{"formula": "Ga₂ScN₃ (gallium scandium nitride)", "sg": "P6₃mc", "case": "+0.8% axial strain in the [112̄0] direction", "xc": "DFT-PBE", "elastic strain energy [meV per atom]": 0.547, "uniaxial stress σ (positive in tension) [GPa]": 1.660}
{"formula": "lead(II) selenide (PbSe)", "sg": "Cmcm", "xc": "DFT (LDA)", "enthalpy of formation [eV atom⁻¹]": -0.48, "experiment": "PbSe (NaCl type, Fm-3m): formation enthalpy -23.8 kcal/mol (298 K)"}
{"formula": "Rb4GeS4", "sg": "P-43m", "case": "-4.5% biaxial strain in the (001) plane", "xc": "vdW-DF2", "remark": "doubtful", "electron effective mass [mₑ]": 0.45}
{"formula": "ZrTiN2", "sg": "C2/m", "case": "-1.5% uniaxial strain along [001]", "xc": "PET-MAD-S 1.6 (machine-learned potential)", "elastic strain energy [meV per atom]": 2.501, "uniaxial stress σ (positive in tension) [GPa]": -4.976}
{"formula": "ZrTaN₂ (zirconium tantalum nitride)", "sg": "P3̄m1", "xc": "DFT-r2SCAN", "minimum optical phonon frequency ω_min at the Γ point (imaginary modes negative) [cm⁻¹]": 142.8}
{"formula": "In₃Al₅As₈ (indium aluminum arsenide)", "sg": "Cm", "case": "with the lattice vectors of In₃Al₅P₈", "xc": "DFT-PBEsol", "⟨dNN⟩ [Å]": 2.398, "⟨dNN⟩ (As site, 4-fold coordination) [Å]": 2.436}
{"formula": "Sn₃W₂S₅Se₅", "sg": "P3m1", "xc": "DFT (LDA)", "DOS near EF (about ±0.4 eV) [states/eV per atom]": 0.306}
{"formula": "Ga5AlP6", "sg": "P3m1", "case": "-0.5% uniaxial strain along [1-100]", "xc": "DFT-PBE", "hole conductivity effective mass (directional harmonic mean) [mₑ]": 0.268, "elastic strain energy [meV per atom]": 0.237, "uniaxial stress σ (positive in tension) [GPa]": -0.645}
{"formula": "Pb₂NCl", "sg": "P4̄m2", "xc": "PET-OMat-S (machine-learned potential)", "remark": "without LO-TO splitting", "highest-frequency Γ mode without LO–TO splitting [cm⁻¹]": 378}
{"formula": "Al₃P₂As", "sg": "I4̄m2", "xc": "DFT-PBE", "transverse acoustic velocity vT in polycrystalline form [km s⁻¹]": 4.005, "θD^el [K]": 475.0}
{"formula": "In₂SbBi", "sg": "P4mm", "case": "under biaxial strain of +2.4% in the (110) plane", "xc": "DFT (LDA)", "⟨σ∥⟩ (tension positive) [GPa]": 1.297}
{"formula": "intermetallic LaIn₆", "sg": "P4/nbm", "xc": "MACE-MPA-0 (machine-learned potential)", "compression modulus [GPa]": 46}
{"formula": "Sn3Ge3N8", "sg": "R3", "xc": "DFT-PBEsol", "mass density [g cm⁻³]": 6.245, "⟨dNN⟩ [Å]": 1.894, "cell parameter a [Å]": 10.06, "c [Å]": 6.248, "⟨dNN⟩ (Sn site, 4-fold coordination) [Å]": 2.021}
{"formula": "NaCl-type rubidium bromide", "xc": "DFT-r2SCAN", "hole conductivity effective mass (directional harmonic mean) [mₑ]": 1.531}
{"formula": "Pt₂PdTiSi₄ (platinum palladium titanium silicide)", "sg": "Pm", "xc": "PET-OMat-S (machine-learned potential)", "remark": "without LO-TO splitting", "highest-frequency Γ mode without LO–TO splitting [cm⁻¹]": 383}
{"formula": "CaMnF₄ (calcium manganese fluoride)", "sg": "I4/mcm", "case": "under biaxial strain of -2.4% in the (001) plane", "xc": "SevenNet-l3i5 (machine-learned potential)", "volume per atom [Å³/atom]": 12.8}